First-principles data

Task: estimate the DD-RSH-CAM result for a Re-on-Ti substitution (Re(Ti)) in anatase titanium dioxide.
Answer: nearest-neighbour Re–O distance, charge state +3 1.82 Å, off-centre displacement of the Re atom at charge +3 0.00 Å, nearest-neighbour Re–O distance, charge state +2 1.81 Å, off-centre displacement of the Re atom at charge +2 0.08 Å, nearest-neighbour Re–O distance, charge state +1 1.84 Å and off-centre displacement of the Re atom at charge +1 0.09 Å

Q: What does DD-RSH-CAM give for a Re-on-Hf substitution (Re(Hf)) in polar orthorhombic hafnium oxide in Pca2_1, No. 29?
A: The nearest-neighbour Re–O distance, charge state +3 is 1.74 Å, the off-centre displacement of the Re atom at charge +3 is 0.07 Å, the nearest-neighbour Re–O distance, charge state +2 is 1.81 Å, the off-centre displacement of the Re atom at charge +2 is 0.04 Å, the nearest-neighbour Re–O distance, charge state +1 is 1.95 Å and the off-centre displacement of the Re atom at charge +1 is 0.05 Å.

Q: What does DD-RSH-CAM give for Re on Si's site in alpha-quartz SiO2 in P3221?
A: The nearest-neighbour Re–O distance, charge state 0 is 1.84 Å, the off-centre displacement of the Re atom at charge 0 is 0.02 Å, the nearest-neighbour Re–O distance, charge state -1 is 1.96 Å, the off-centre displacement of the Re atom at charge -1 is 0.15 Å, the nearest-neighbour Re–O distance, charge state -2 is 1.84 Å and the off-centre displacement of the Re atom at charge -2 is 0.75 Å.

Task: estimate the DFT (r2SCAN) result for a Re-on-Ga substitution (Re(Ga)) in indium gallium zinc oxide in R3m, No. 160.
Answer: nearest-neighbour Re–O distance, charge state +1 1.93 Å, off-centre displacement of the Re atom at charge +1 0.18 Å, nearest-neighbour Re–O distance, charge state 0 2.00 Å and off-centre displacement of the Re atom at charge 0 0.27 Å

Task: estimate the DFT (r2SCAN) result for Re on Mg's site in MgAl2O4 spinel in Fd-3m (remark: this charge state isn't settled).
Answer: nearest-neighbour Re–O distance, charge state +5 1.74 Å, off-centre displacement of the Re atom at charge +5 0.39 Å, nearest-neighbour Re–O distance, charge state +4 1.75 Å, off-centre displacement of the Re atom at charge +4 0.38 Å, nearest-neighbour Re–O distance, charge state +2 1.92 Å and off-centre displacement of the Re atom at charge +2 0.02 Å